Relaxed structures from a DFT study of these cases:
- an As vacancy with added 2 H near the interface of Al2O3 on cation-terminated In0.5Ga0.5As(001)
- an As vacancy near the interface of Al2O3 on cation-terminated In0.5Ga0.5As(001)

They can include metastable forms and reference structures, such as a clean host or a free molecule. Learned potentials proposed many of the starting structures, and made any amorphous part.

A periodic cell (Al58As47Ga28H4In28O98, charge -1), relaxed in r2SCAN:
263
Lattice="11.849 0 0 0 11.7451 0 0.4268 0.5867 31.418" pbc="T T T"
In 6.532 5.642 0.03
In 0.477 0.124 0.072
Ga 9.107 3.15 0.111
O 7.882 10.602 0.145
Ga 2.681 3.33 0.265
In 11.443 6.61 0.282
In 6.141 0.076 0.472
Ga 2.914 9.183 0.854
Ga 8.985 9.285 0.866
As 4.391 4.766 1.528
As 7.655 1.833 1.662
As 10.259 4.728 1.67
As 1.683 1.687 1.837
As 1.553 7.49 1.834
As 7.533 7.486 1.753
As 10.556 10.798 1.89
As 4.421 10.647 2.008
In 0.05 3.237 3.141
In 5.929 3.289 3.093
Ga 9.026 0.386 3.233
Ga 3.107 6.109 3.202
Ga 8.884 6.096 3.257
In 5.998 8.984 3.296
In 0.086 9.135 3.331
Ga 3.007 0.366 3.409
As 1.684 4.671 4.635
As 7.634 10.569 4.624
As 4.461 1.822 4.723
As 10.304 1.86 4.724
As 7.519 4.656 4.703
As 4.332 7.617 4.742
As 10.295 7.597 4.68
As 1.683 10.57 4.805
In 6.035 0.269 6.149
In 0.089 6.156 6.138
Ga 8.953 9.104 6.138
In 11.884 0.334 6.185
Ga 3.032 3.252 6.158
Ga 8.916 3.252 6.201
In 5.97 6.159 6.191
Ga 3.022 9.104 6.25
As 1.662 1.802 7.621
As 4.363 4.702 7.647
As 10.316 4.712 7.622
As 7.575 7.665 7.615
As 4.41 10.589 7.645
As 10.291 10.572 7.619
As 7.577 1.761 7.655
As 1.637 7.63 7.663
Ga 3.021 0.329 9.086
Ga 8.949 0.293 9.115
In 5.958 3.231 9.123
In 11.901 3.243 9.124
Ga 3.003 6.157 9.123
Ga 8.95 6.192 9.075
In 5.976 9.103 9.13
In 11.875 9.117 9.122
As 7.564 4.745 10.53
As 1.61 10.652 10.528
As 4.364 1.769 10.594
As 10.316 1.757 10.581
As 1.643 4.709 10.598
As 4.368 7.615 10.569
As 10.316 7.601 10.578
As 7.574 10.58 10.574
Ga 2.944 9.125 11.926
Ga 8.939 3.284 11.982
Ga 8.926 9.072 12.008
In 6.007 0.333 12.062
In 11.927 0.351 12.132
Ga 2.987 3.228 12.079
In 5.971 6.161 12.084
In 11.912 6.154 12.122
As 4.322 10.554 13.366
As 7.615 1.851 13.484
As 4.349 4.692 13.532
As 10.283 4.654 13.531
As 7.59 7.634 13.521
As 1.631 7.751 13.483
As 10.284 10.526 13.457
As 1.586 1.897 13.645
Ga 2.995 11.995 14.844
Ga 8.954 0.283 14.874
Ga 2.979 6.26 14.93
In 5.96 9.193 14.863
In 5.963 3.232 15.012
Ga 9.016 6.18 15.025
In 11.7 8.979 15.04
In 11.745 3.321 15.297
As 4.552 7.574 16.309
As 1.614 10.509 16.271
As 7.442 10.768 16.277
As 4.517 1.473 16.351
As 10.339 1.472 16.544
As 7.697 4.54 16.505
In 1.607 4.955 16.712
As 10.38 7.418 16.691
Ga 8.757 9.093 17.422
Ga 2.937 8.877 17.547
Ga 3.237 3.116 17.592
In 6.468 6.463 17.723
Ga 8.891 2.787 18.006
In 0.408 12.016 18.016
In 6.116 0.381 18.232
O 1.797 7.494 18.209
O 7.347 8.207 18.378
O 1.893 1.75 18.815
O 7.844 1.479 18.941
H 2.867 6.473 18.854
O 4.472 3.314 19.007
H 9.641 3.659 19.044
O 3.267 9.891 18.98
H 2.717 1.207 19.11
O 8.79 10.156 19.081
O 3.516 6.096 19.547
O 4.165 0.742 19.63
Al 0.919 8.093 19.581
O 0.965 4.476 19.698
O 11.357 9.119 19.745
Al 7.281 9.346 19.74
Al 4.734 4.815 19.81
O 6.141 5.869 19.779
O 5.915 10.474 19.764
O 11.721 11.579 19.988
Al 1.285 2.853 20.144
Al 10.211 10.551 20.09
Al 4.138 10.775 20.14
Al 4.458 2.227 20.645
O 11.883 6.955 20.646
Al 8.067 1.428 20.742
O 11.555 2.396 20.802
O 2.235 8.276 20.845
O 6.324 2.17 20.94
O 9.637 0.47 21.096
Al 0.569 5.394 21.089
Al 3.172 6.866 21.109
O 2.724 2.863 21.178
O 7.239 8.246 21.188
O 4.846 4.052 21.407
Al 6.296 6.724 21.352
Al 10.961 8.325 21.409
O 8.632 3.059 21.497
O 9.603 9.575 21.467
Al 11.492 0.739 21.586
O 3.249 10.581 21.78
Al 10.378 3.217 21.898
Al 6.819 3.663 21.921
O 2.223 5.611 21.943
O 4.654 6.937 21.999
O 7.426 11.914 21.959
O 11.042 4.857 22.117
O 4.397 1.127 22.215
O 7.039 5.432 22.333
Al 2.142 9.248 22.346
O 1.304 0.882 22.382
Al 3.148 4.07 22.471
O 9.866 7.358 22.475
Al 8.488 8.571 22.521
O 0.334 9.074 22.506
Al 6.069 1.064 22.646
Al 9.042 11.476 22.808
Al 2.931 12.053 22.829
O 10.909 11.451 23.05
O 11.081 2.352 23.274
O 6.598 2.696 23.382
Al 10.378 5.953 23.383
O 2.867 8.068 23.54
O 1.668 3.738 23.617
O 4.217 4.764 23.723
O 8.579 9.961 23.706
Al 1.091 2.043 23.775
Al 3.827 6.558 23.847
O 7.602 7.683 23.841
Al 11.853 10.233 23.826
O 8.907 1.165 23.959
Al 7.428 5.96 24.006
O 1.834 10.334 24.023
O 9.06 5.14 24.208
O 6.249 0.458 24.408
O 2.851 1.278 24.354
O 11.783 6.333 24.407
Al 7.408 1.773 24.622
Al 1.218 5.091 24.727
O 5.261 6.818 24.8
Al 10.379 1.679 24.897
Al 2.422 8.96 25.021
Al 8.189 8.932 25.122
O 12.151 1.431 25.231
O 6.888 4.823 25.239
O 11.048 9.55 25.232
Al 5.121 4.701 25.256
O 2.649 5.953 25.252
O 6.38 9.546 25.416
O 9.477 7.567 25.572
Al 8.614 4.139 25.716
Al 11.416 7.753 25.674
O 10.297 3.351 25.798
Al 3.744 1.48 25.878
Al 5.411 8.171 25.928
Al 6.126 11.23 25.88
O 4.689 3.049 25.966
O 7.883 2.533 26.085
O 1.268 8.302 26.156
O 3.733 8.789 26.166
O 9.793 0.501 26.287
O 1.079 4.305 26.317
O 4.621 11.825 26.553
O 8.62 9.709 26.708
Al 10.319 10.504 26.698
Al 0.788 1.045 26.845
O 4.572 5.367 26.919
Al 2.657 5.116 27.024
O 11.172 6.573 27.045
O 2.44 1.504 27.122
Al 11.469 3.665 27.105
Al 9.406 6.66 27.074
O 6.616 7.481 27.095
O 12.135 11.172 27.062
O 6.991 12.062 27.229
O 8.776 5.041 27.261
Al 8.507 1.279 27.381
Al 2.616 8.121 27.554
Al 4.896 3.669 27.738
O 11.597 2.068 27.876
O 1.95 6.474 27.972
Al 7.658 8.846 28.045
Al 5.638 6.338 28.129
O 3.141 3.822 28.212
O 10.843 9.46 28.22
O 4.2 7.595 28.349
Al 12.142 6.221 28.448
O 6.08 9.719 28.441
Al 5.445 12.119 28.365
O 4.947 2.104 28.483
O 8.859 2.671 28.548
O 6.315 4.617 28.468
O 8.889 7.465 28.488
Al 12.232 10.425 28.626
Al 8.057 4.222 28.727
O 11.788 4.507 28.693
O 1.981 9.533 28.668
Al 3.112 1.967 28.764
O 9.263 12.057 28.84
O 3.737 11.91 29.148
Al 10.585 1.427 29.235
Al 5.203 8.574 29.42
Al 10.014 8.484 29.474
O 8.456 9.51 29.53
O 11.462 7.197 29.681
O 11.774 11.783 29.722
O 6.174 7.111 29.753
Al 3.039 10.48 29.753
Al 8.094 11.169 29.804
O 6.536 12.034 29.844
O 1.747 2.144 29.919
Al 0.666 3.549 30.035
O 8.347 4.76 30.437
O 10.918 2.692 30.577
O 4.183 9.379 30.576
H 4.14 3.262 30.708
O 1.513 4.672 31.074
O 10.468 8.817 31.193
O 2.141 10.783 31.233

A periodic cell (Al58As47Ga28H4In28O98, charge +5), relaxed in r2SCAN:
263
Lattice="11.849 0 0 0 11.7451 0 0.4268 0.5867 31.418" pbc="T T T"
In 6.553 5.638 0.009
In 0.494 0.098 0.062
Ga 9.114 3.138 0.106
Ga 2.687 3.313 0.231
O 7.929 10.609 0.151
In 11.457 6.611 0.283
In 6.164 0.053 0.468
Ga 2.941 9.146 0.85
Ga 9.017 9.283 0.867
As 4.417 4.74 1.499
As 7.68 1.807 1.658
As 10.288 4.709 1.658
As 7.572 7.464 1.737
As 1.724 1.659 1.819
As 1.583 7.451 1.829
As 10.596 10.784 1.895
As 4.452 10.612 1.997
In 5.954 3.264 3.041
In 0.085 3.211 3.08
Ga 9.057 0.37 3.201
Ga 3.148 6.072 3.161
Ga 8.916 6.063 3.219
In 6.032 8.949 3.251
In 0.128 9.104 3.293
Ga 3.047 0.337 3.37
As 1.73 4.621 4.605
As 7.681 10.524 4.593
As 4.506 1.79 4.693
As 10.351 1.839 4.696
As 7.557 4.613 4.672
As 4.374 7.581 4.716
As 10.334 7.564 4.651
As 1.73 10.534 4.777
In 6.087 0.232 6.067
In 11.924 0.296 6.101
Ga 3.077 3.205 6.095
Ga 8.958 3.219 6.136
In 0.14 6.116 6.052
In 6.021 6.126 6.116
Ga 9 9.064 6.075
Ga 3.074 9.07 6.182
As 1.714 1.74 7.58
As 7.64 1.701 7.612
As 4.425 4.656 7.597
As 10.364 4.683 7.575
As 1.695 7.581 7.609
As 7.629 7.615 7.58
As 4.475 10.549 7.598
As 10.343 10.536 7.577
Ga 9 0.232 9.038
Ga 3.091 0.279 8.988
In 6.02 3.174 9.011
In 11.936 3.183 9.007
Ga 3.075 6.118 9.01
Ga 9.007 6.152 8.991
In 6.039 9.065 9.041
In 11.924 9.059 9.007
As 4.438 1.718 10.533
As 10.373 1.707 10.537
As 1.689 4.67 10.496
As 7.641 4.668 10.471
As 4.448 7.548 10.516
As 10.356 7.581 10.532
As 7.633 10.519 10.546
As 1.704 10.553 10.451
Ga 3.051 9.06 11.824
Ga 3.06 3.223 11.88
Ga 8.979 3.2 11.896
Ga 8.978 9.023 11.948
In 12.003 0.245 11.959
In 6.077 0.289 11.969
In 6.086 6.114 11.965
In 11.974 6.12 11.954
As 4.424 10.455 13.309
As 1.659 7.684 13.446
As 10.364 10.489 13.4
As 1.785 1.774 13.478
As 7.634 1.83 13.462
As 4.444 4.599 13.464
As 10.354 4.657 13.461
As 7.683 7.534 13.53
Ga 3.362 6.422 14.562
Ga 9.035 0.286 14.744
In 11.683 2.877 14.743
Ga 3.105 11.884 14.741
In 5.983 9.04 14.807
In 6.018 3.213 15.025
Ga 8.957 5.973 14.991
In 11.82 9.02 14.97
As 7.616 10.617 16.112
As 1.595 10.645 16.238
As 4.709 1.26 16.272
As 4.504 7.5 16.436
As 10.334 1.555 16.54
As 7.663 4.545 16.571
As 10.315 7.462 16.581
Ga 2.858 8.975 17.41
Ga 8.778 9.135 17.57
H 1.209 2.849 17.769
In 6.521 6.475 17.856
In 0.28 12.053 18.032
Ga 3.568 1.991 18.147
Ga 8.915 2.903 18.054
In 6.539 11.956 18.074
O 1.608 7.797 18.303
O 7.34 8.274 18.442
O 1.573 2.305 18.486
In 11.753 6.499 18.551
H 2.858 6.368 18.864
O 7.928 1.554 18.951
O 4.38 3.372 18.999
H 9.746 3.79 19.017
O 2.83 9.999 19.057
O 8.705 10.31 19.108
O 3.889 0.891 19.625
O 3.445 6.112 19.593
Al 1.371 9.009 19.61
O 5.74 10.515 19.625
O 0.709 4.796 19.69
O 6.086 5.884 19.826
Al 7.195 9.424 19.824
O 11.505 9.38 19.773
Al 4.674 4.829 19.859
O 11.666 11.838 19.997
Al 1.114 3.121 20.128
Al 3.974 10.908 20.119
Al 10.17 10.751 20.176
O 11.678 7.026 20.57
Al 8.001 1.523 20.797
Al 4.38 2.321 20.766
O 11.451 2.622 20.817
O 6.265 2.28 20.906
O 2.237 8.338 20.973
O 9.579 0.56 21.139
O 2.565 3.018 21.094
Al 3.1 6.889 21.179
O 7.163 8.309 21.213
Al 0.41 5.571 21.317
Al 6.242 6.768 21.428
Al 10.977 8.45 21.416
O 9.561 9.586 21.366
O 8.564 3.144 21.532
O 4.696 4.081 21.452
Al 11.42 0.966 21.743
O 3.181 10.646 21.752
O 7.342 11.952 21.922
Al 10.278 3.366 22.017
Al 6.794 3.706 22.003
O 2.09 5.678 21.969
O 4.595 6.949 21.996
O 4.329 1.153 22.191
O 10.919 4.987 22.286
O 1.276 0.981 22.407
O 6.932 5.465 22.397
Al 3.036 4.142 22.519
O 9.904 7.488 22.521
Al 8.485 8.615 22.527
O 0.352 9.154 22.517
Al 2.163 9.299 22.488
Al 5.997 1.051 22.713
Al 8.982 11.553 22.866
Al 2.858 12.076 22.883
O 10.862 11.472 23.035
O 11.028 2.308 23.22
O 6.506 2.682 23.404
O 1.593 3.797 23.638
Al 10.232 6.151 23.611
O 2.882 8.111 23.621
O 8.568 10.009 23.678
O 4.147 4.788 23.77
O 7.623 7.721 23.823
Al 1.103 2.087 23.854
Al 11.828 10.296 23.859
O 8.834 1.236 23.962
Al 3.813 6.589 24.005
O 1.86 10.403 24.038
Al 7.2 6.049 24.124
O 8.918 5.203 24.256
O 2.828 1.324 24.377
O 11.786 6.414 24.444
O 6.203 12.186 24.418
Al 7.327 1.788 24.687
O 5.365 6.881 24.736
Al 1.17 5.151 24.801
Al 10.322 1.696 24.944
Al 2.444 9.033 25.107
Al 8.202 8.959 25.116
O 12.105 1.441 25.24
O 11.048 9.582 25.243
Al 5.066 4.513 25.276
O 6.796 4.756 25.258
O 2.619 6.001 25.302
O 6.404 9.55 25.401
O 9.524 7.543 25.508
Al 8.557 4.156 25.727
Al 11.45 7.812 25.737
O 10.275 3.383 25.765
Al 3.707 1.414 25.938
Al 6.101 11.203 25.91
O 4.681 2.935 25.993
Al 5.448 8.191 25.961
O 7.862 2.542 26.12
O 1.285 8.359 26.206
O 3.768 8.773 26.195
O 9.753 0.503 26.268
O 1.064 4.301 26.343
O 4.575 11.75 26.557
O 8.635 9.685 26.706
Al 10.305 10.523 26.74
Al 0.747 1.054 26.873
O 4.559 5.307 26.879
Al 11.426 3.678 27.123
Al 2.65 5.096 27.083
O 11.184 6.584 27.054
Al 9.416 6.655 27.056
O 6.651 7.438 27.066
O 12.109 11.177 27.07
O 2.406 1.478 27.152
O 6.962 12.067 27.218
O 8.769 5.041 27.266
Al 8.483 1.272 27.407
Al 2.63 8.099 27.599
Al 4.895 3.632 27.78
O 11.548 2.074 27.874
O 1.944 6.464 28
Al 5.656 6.304 28.109
Al 7.67 8.817 28.055
O 3.143 3.794 28.236
O 10.847 9.445 28.219
O 4.224 7.541 28.339
O 6.071 9.68 28.388
Al 5.439 12.08 28.399
O 4.94 2.063 28.5
O 6.309 4.592 28.466
Al 12.133 6.212 28.472
O 8.907 7.462 28.467
O 8.852 2.655 28.569
Al 12.236 10.412 28.634
Al 8.057 4.212 28.74
O 11.768 4.502 28.708
O 1.986 9.516 28.678
Al 3.104 1.933 28.797
O 9.267 12.026 28.813
O 3.731 11.886 29.168
Al 10.569 1.417 29.251
Al 5.217 8.544 29.409
Al 10.022 8.469 29.481
O 8.451 9.483 29.543
O 6.217 7.099 29.722
O 11.452 7.188 29.695
O 11.77 11.774 29.723
Al 3.041 10.451 29.769
Al 8.121 11.145 29.816
O 6.55 11.982 29.849
O 1.732 2.13 29.933
Al 0.651 3.539 30.048
O 8.35 4.752 30.445
O 10.91 2.678 30.588
O 4.198 9.345 30.567
H 4.156 3.248 30.686
O 1.513 4.657 31.082
O 10.495 8.821 31.195
O 2.151 10.747 31.252

A periodic cell (Al58As47Ga28H4In28O98, charge +5), relaxed in r2SCAN:
263
Lattice="11.849 0 0 0 11.7451 0 0.4268 0.5867 31.418" pbc="T T T"
In 6.565 5.636 0.015
In 0.496 0.099 0.062
Ga 9.123 3.136 0.109
Ga 2.692 3.321 0.23
O 7.921 10.6 0.151
In 11.462 6.612 0.287
In 6.165 0.059 0.463
Ga 2.945 9.159 0.857
Ga 9.019 9.283 0.866
As 4.412 4.757 1.493
As 7.674 1.817 1.653
As 10.284 4.718 1.66
As 7.567 7.473 1.736
As 1.717 1.672 1.814
As 1.58 7.467 1.83
As 10.589 10.797 1.888
As 4.448 10.634 1.998
In 5.946 3.278 3.033
In 0.081 3.224 3.078
Ga 9.05 0.384 3.195
Ga 3.142 6.088 3.157
Ga 8.909 6.077 3.218
In 6.027 8.965 3.245
In 0.121 9.123 3.288
Ga 3.038 0.358 3.367
As 1.717 4.645 4.598
As 10.319 7.59 4.642
As 7.666 10.549 4.584
As 4.491 1.816 4.687
As 10.337 1.861 4.688
As 7.541 4.635 4.665
As 4.36 7.607 4.708
As 1.716 10.561 4.77
In 0.125 6.145 6.038
In 6.071 0.259 6.056
In 11.91 0.323 6.094
Ga 3.063 3.234 6.088
Ga 8.943 3.245 6.127
In 6.005 6.153 6.106
Ga 8.984 9.092 6.064
Ga 3.059 9.1 6.173
As 7.616 1.736 7.599
As 1.692 1.778 7.569
As 4.402 4.693 7.586
As 10.341 4.722 7.559
As 1.672 7.617 7.592
As 7.606 7.652 7.566
As 4.451 10.587 7.586
As 10.319 10.57 7.564
Ga 3.068 0.318 8.977
Ga 8.976 0.271 9.022
In 5.999 3.213 8.997
In 11.917 3.231 8.987
Ga 3.049 6.16 8.994
Ga 8.982 6.191 8.976
In 6.016 9.105 9.026
In 11.901 9.096 8.991
As 1.667 10.601 10.432
As 4.412 1.765 10.518
As 10.34 1.763 10.507
As 1.66 4.721 10.482
As 7.608 4.719 10.455
As 4.413 7.599 10.494
As 10.328 7.624 10.516
As 7.604 10.565 10.53
Ga 3.014 9.111 11.802
In 11.97 0.313 11.926
Ga 8.947 3.249 11.873
Ga 3.037 3.28 11.861
In 6.044 6.165 11.941
In 11.941 6.169 11.943
Ga 8.953 9.073 11.927
In 6.051 0.339 11.956
As 4.383 10.511 13.28
As 1.752 1.838 13.446
As 7.599 1.895 13.445
As 10.32 4.696 13.444
As 1.624 7.741 13.424
As 10.32 10.574 13.365
As 4.412 4.655 13.451
As 7.636 7.592 13.502
Ga 3.32 6.475 14.55
Ga 8.991 0.35 14.732
In 11.657 2.924 14.735
Ga 3.079 11.961 14.706
In 5.925 9.088 14.784
Ga 8.86 5.977 14.938
In 11.819 9.148 14.915
In 5.984 3.272 15.02
As 7.497 10.738 16.082
As 1.597 10.734 16.223
As 4.676 1.316 16.253
As 4.468 7.551 16.407
As 10.177 7.628 16.411
As 10.298 1.611 16.534
As 7.624 4.586 16.589
Ga 2.867 9.056 17.374
Ga 8.646 9.224 17.466
In 6.427 6.503 17.851
In 12.076 0.349 18.014
H 1.225 2.883 17.964
Ga 8.894 2.939 18.076
In 6.485 12.019 18.111
Ga 3.58 1.979 18.166
O 1.545 8.028 18.231
O 7.295 8.298 18.409
O 1.59 2.232 18.585
In 11.474 7.285 18.55
O 7.95 1.549 18.961
H 9.715 3.822 19.046
O 4.456 3.288 19.054
O 2.925 10.052 19.056
O 8.719 10.284 19.092
O 3.928 0.867 19.631
H 1.909 5.092 19.641
O 3.23 5.818 19.636
Al 1.495 9.122 19.63
O 11.536 9.237 19.733
O 5.785 10.532 19.662
O 5.998 5.917 19.809
Al 7.207 9.406 19.822
O 0.987 4.636 19.85
Al 4.612 4.803 19.876
O 11.705 11.702 19.999
Al 10.153 10.701 20.173
Al 4.04 10.914 20.164
Al 1.209 2.917 20.296
O 11.633 6.904 20.573
Al 8.031 1.48 20.811
Al 4.452 2.264 20.784
O 11.459 2.551 20.825
O 6.3 2.165 20.934
O 2.251 8.286 20.957
O 9.612 0.506 21.133
Al 3.094 6.788 21.071
O 2.681 2.924 21.206
O 7.168 8.277 21.206
O 9.599 9.497 21.339
Al 0.441 5.511 21.368
Al 6.208 6.746 21.422
O 8.571 3.101 21.538
O 4.814 4.014 21.47
Al 11.006 8.364 21.464
O 3.171 10.594 21.747
Al 11.411 0.899 21.769
O 7.397 11.885 21.94
Al 10.275 3.315 22.033
Al 6.742 3.676 21.998
O 4.555 6.926 21.994
O 2.098 5.677 22.071
O 4.376 1.029 22.185
O 10.942 4.923 22.312
O 1.287 0.945 22.389
O 6.938 5.447 22.378
Al 8.493 8.561 22.521
O 0.381 9.108 22.518
Al 2.197 9.233 22.491
Al 3.074 4.11 22.565
O 9.918 7.434 22.552
Al 6.042 0.992 22.711
Al 8.992 11.513 22.897
Al 2.872 12.022 22.891
O 10.871 11.411 23.042
O 11.039 2.251 23.223
O 6.521 2.638 23.404
O 1.605 3.753 23.648
Al 10.246 6.1 23.641
O 2.912 8.111 23.657
O 8.595 9.953 23.67
O 4.188 4.76 23.768
O 7.626 7.681 23.823
Al 1.123 2.045 23.861
Al 3.823 6.569 23.941
Al 11.855 10.252 23.87
O 8.854 1.202 23.976
O 1.876 10.386 24.038
Al 7.218 6.003 24.104
O 8.925 5.15 24.249
O 2.844 1.304 24.364
O 6.241 12.143 24.423
O 11.804 6.381 24.453
Al 7.34 1.761 24.693
O 5.36 6.837 24.733
Al 1.195 5.122 24.797
Al 10.335 1.669 24.962
Al 8.211 8.916 25.114
Al 2.469 9.024 25.129
O 12.118 1.403 25.244
O 11.064 9.546 25.249
Al 5.073 4.547 25.298
O 6.81 4.739 25.268
O 2.649 5.962 25.286
O 6.413 9.516 25.396
O 9.536 7.499 25.501
Al 8.563 4.129 25.736
Al 11.472 7.781 25.744
O 10.287 3.358 25.767
Al 3.723 1.416 25.933
Al 5.454 8.154 25.947
Al 6.114 11.17 25.916
O 4.68 2.949 25.995
O 7.873 2.515 26.127
O 1.303 8.338 26.213
O 3.787 8.758 26.224
O 1.074 4.284 26.345
O 9.764 12.221 26.28
O 4.588 11.745 26.545
O 8.645 9.652 26.699
Al 10.316 10.494 26.744
Al 0.758 1.032 26.882
O 4.568 5.312 26.906
O 2.416 1.469 27.144
Al 11.438 3.662 27.125
Al 2.659 5.083 27.082
Al 9.427 6.633 27.062
O 11.194 6.568 27.064
O 6.647 7.422 27.073
O 12.123 11.152 27.074
O 6.972 12.04 27.223
O 8.782 5.019 27.27
Al 8.489 1.249 27.417
Al 2.644 8.083 27.619
Al 4.902 3.626 27.787
O 11.555 2.056 27.874
O 1.951 6.447 28.001
Al 5.659 6.299 28.133
Al 7.671 8.797 28.056
O 3.149 3.782 28.238
O 10.852 9.431 28.225
O 4.223 7.528 28.38
O 6.078 9.674 28.391
Al 5.444 12.067 28.396
O 4.948 2.052 28.495
O 6.318 4.583 28.479
Al 12.143 6.197 28.483
O 8.912 7.445 28.468
O 8.86 2.639 28.575
Al 0.391 10.397 28.644
Al 8.065 4.197 28.747
O 11.774 4.487 28.708
O 1.99 9.501 28.691
Al 3.111 1.924 28.792
O 9.27 12.011 28.823
O 3.734 11.876 29.158
Al 10.57 1.408 29.254
Al 5.227 8.544 29.423
Al 10.024 8.455 29.484
O 8.453 9.469 29.541
O 6.238 7.105 29.73
O 11.456 7.176 29.7
O 11.774 11.765 29.724
Al 3.047 10.446 29.773
Al 8.117 11.13 29.817
O 6.55 11.975 29.848
O 1.739 2.121 29.929
Al 0.658 3.529 30.049
O 8.361 4.748 30.447
O 10.917 2.67 30.592
O 4.21 9.354 30.579
H 4.16 3.25 30.688
O 1.516 4.657 31.074
O 10.497 8.818 31.196
O 2.155 10.752 31.252
